DFT results

LAK on r2SCAN geometries predicts that a Zn atom (bonded to 4 O; 2.95 Å from the defect) at an O vacancy holding one H (charge +1; as H on metal; the missing O was bonded to 1 In, 1 Ga and 2 Zn; nearest metals Zn at 1.8 Å, In at 2.2 Å, Zn at 2.3 Å, Zn at 3.0 Å and Ga at 3.1 Å) in a-InGaZnO4 (cooling rate 3 K/ps) (remark: such values missed their lab check; a learned potential made the glass) has a quadrupole coupling C_Q of ⁶⁷Zn of -18.6 MHz.